Computed values

According to PBEsol, La3Pd in Pnma has a formation energy of -0.39 eV per atom.